Formula	Space group	Case	Method	Remark	Result	measured
Zr3RuZn2	P-3m1, No. 164	substitutional Hg on the Zn site, 1 out of 12	SOGGA11	doubtful: it includes the strain energy of another functional's geometry	substitution energy 0.14 eV	-
Cd2ZnS2Te	Imm2	(100) surface, 6.2 Å film	GGA-PBEsol	doubtful: the cells may differ in a second way, such as a distortion that only some of them made, so their differences needn't come from the stated change	ionization energy 5.43 eV	-
In5NP3As (11-20)	R3m, No. 160	8.1 Å slab	r²SCAN	-	surface energy 0.53 J/m2	-
TiVCoAl	F-43m	(110) surface, 6.3 Å film	r²SCAN	doubtful	largest spin moment on one atom 2.333 μB	-
LaCu2AsP	Cmcm, No. 63	-	r²SCAN	-	volume 17.9 Å³/atom	-
MnRuIr4	P2/m, No. 10	-	PET-OMat-S (machine-learned potential)	-	bulk modulus 224 GPa	-
InAl3AsSb3	Pm, No. 6	substitutional Ga on the Al site (next to 1 As and 3 Sb), 1 out of 12	HSE	-	theoretical widest gap near the Fermi level 0.814 eV; theoretical gap between filled and empty levels 0.814 eV	-
AgSbSe3 (100)	C2/m, No. 12	13.6 Å slab	HSE	-	density of states within about 0.2 eV of the Fermi level 0.428 states/eV per atom	-
MoWVReS8	Cm, No. 8	-	rVV10	-	theoretical band gap 0.50 eV	-
GaSeS	P1, No. 1	neutral vacancy on the Ga sublattice (next to 2 S and 2 Se), supercell size: 36 atoms, reference: pure elements	SCAN+rVV10	doubtful: it includes the strain energy of another functional's geometry	defect formation energy 2.79 eV	-
VSe2	-	sheet	r²SCAN	-	electron affinity 5.21 eV	-
TiIrPdCu	F-43m, No. 216	-	HSE	-	density of states within about 0.2 eV of the Fermi level 0.234 states/eV per atom; mean Fermi velocity 4.939 10⁵ m/s	-
Cs2PdHgBr6	I4/mmm, No. 139	substitutional S on the Br site (next to 1 Pd), 1 out of 24	GGA-PBEsol	doubtful	theoretical widest gap near the Fermi level 0.439 eV	-
TiNbO4	Cm, No. 8	neutral vacancy on the O sublattice (site 8 of 9), supercell size: 36 atoms, reference: pure elements	r2SCAN+rVV10	doubtful: it includes the strain energy of another functional's geometry	defect formation energy 6.14 eV	-
K3Nb2BiO9	P-3m1, No. 164	substitutional Cl on the O site (next to 2 Nb), 1 out of 18	revTPSS	-	theoretical widest gap near the Fermi level 0.809 eV	-
V2RhPd2	I4/mmm	-	vdW-DF-cx	doubtful: it includes the strain energy of another functional's geometry	energy of formation -0.34 eV/atom	-
Hg3ZnTe4 (100)	I-42m, No. 121	9.6 Å slab	HSE	-	theoretical band gap 1.80 eV	-
Ru4Rh5	I4/mmm, No. 139	neutral vacancy on the Rh sublattice (next to 6 Rh and 6 Ru), 27-atom cell, Rh-rich growth conditions	mBEEF	doubtful: it includes the strain energy of another functional's geometry	defect formation energy 2.63 eV	-
TiPtAu	-	thin film exposing the (001) face, thickness: approx. 8 Å, indexing: ordered cell	DFT-LDA	-	density of states within about 0.2 eV of the Fermi level 0.946 states/eV per atom	-
NbSi4C5	I-4m2, No. 119	substitutional N on the C site (site 2 of 3), 1 out of 25	r²SCAN	-	density of states within about 0.4 eV of the Fermi level 0.309 states/eV per atom	-
HfO2	P42/nmc	V substituting for Hf, 1 in 16	DSH	-	theoretical widest gap near the Fermi level 5.101 eV; theoretical gap between filled and empty levels 5.101 eV; net spin moment of the cell 1 μB; largest spin moment on one atom 0.852 μB	undoped HfO2 (phase not stated): band gap = 6.07 eV
Co2PtNi2 (110)	I4/mmm, No. 139	7.3 Å slab	HSE03	doubtful: it includes the strain energy of another functional's geometry	surface energy 1.25 J/m2	-
NiGaF6	R-3	Zn substituting for Ga, 1 in 4	r²SCAN	-	density of states within about 0.4 eV of the Fermi level 0.176 states/eV per atom; spin polarisation near the Fermi level 48.12 %; net spin moment of the cell 4.465 μB; largest spin moment on one atom 2.137 μB	-
SrTiN2	-	(100) film, about 10 Å thick, with Ge for the outermost Ti	HSE	-	electron affinity 2.63 eV	-